DFT results

We ran r2SCAN ΔSCF on an In atom (with a share of the trapped electrons; neighbours O at 2.13, 2.19, 2.21 and 2.24 Å; nearest metal In at 2.80 Å; 3.03 Å from the defect) at interstitial H (charge -1; as a hydroxyl; nearest metals Zn at 2.3 Å, In at 2.4 Å, In at 2.5 Å, In at 3.0 Å and In at 3.2 Å) in non-crystalline In–Ga–Zn oxide with [In]:[Ga]:[Zn] = 3:1:1 (remark: not checked against measurements; a learned potential made the glass; it may ionize in a larger cell; metals trap two of the electrons, and in HSE06 such forms are almost never as stable as charge +1; without the cell's charged background, about 0.2 eV higher per unit of positive charge) and found that its In 3d binding energy relative to the average for indium in the defect-free film is -0.06 eV.
When the metal atom (of those within 4 Å) whose 1s level changes most at an O vacancy (charge +2) in amorphous In-Zn mixed oxide with a molar In-to-Zn ratio of 2:1 is calculated with r2SCAN ΔSCF (remark: not checked against measurements; a learned potential made the glass; without the cell's charged background, about 0.2 eV higher per unit of positive charge; some sites aren't minima in HSE06; some sites include a lasting rearrangement of the glass), the mean In 3d core-level binding-energy shift over 24 In sites (relative to the In mean in the defect-free film) is 0.23 eV, the lowest In 3d binding energy shift among 24 In sites with respect to the In average in the defect-free film is -0.13 eV, the Eb(In 3d, highest of 24 In sites) − Eb(In 3d, defect-free film mean) is 0.72 eV, the average In 3d binding energy shift of the 5 In atoms coordinated by 4 O, with respect to the In average in the defect-free film is 0.38 eV, the average In 3d binding energy shift of the 16 In atoms coordinated by 5 O, with respect to the In average in the defect-free film is 0.20 eV and the average In 3d binding energy shift of the 3 In atoms coordinated by 6 O, with respect to the In average in the defect-free film is 0.17 eV.
We ran HSE06 ΔSCF on r2SCAN geometries on indium at a substitutional site next to a monovacancy in diamond-cubic Ge (at the measured lattice, charge -1, atom: In with 6 Ge at 2.83 to 2.88 Å, part of the defect) (remark: such values missed their lab check, which had only other elements; the ground state's spin is unsure; one k-point can split like atoms by about 0.3 eV) and found that its In 3d core-level binding energy shift relative to substitutional In on the Ge site in charge state -1 is 0.46 eV.
We ran r2SCAN ΔSCF on an In atom (with a share of the trapped electrons; neighbours O at 2.15, 2.15, 2.18, 2.21 and 2.45 Å; nearest metal In at 2.86 Å; 2.67 Å from the defect) at interstitial H (charge -1; as a hydroxyl; nearest metals In at 2.4 Å, In at 2.5 Å, In at 2.7 Å, In at 2.9 Å and In at 2.9 Å) in non-crystalline In2O3 (remark: not checked against measurements; a learned potential made the glass; it may ionize in a larger cell; metals trap two of the electrons, and in HSE06 such forms are almost never as stable as charge +1; includes a lasting rearrangement of the glass; without the cell's charged background, about 0.2 eV higher per unit of positive charge) and found that its In 3d binding energy relative to the average for indium in the defect-free film is -0.73 eV.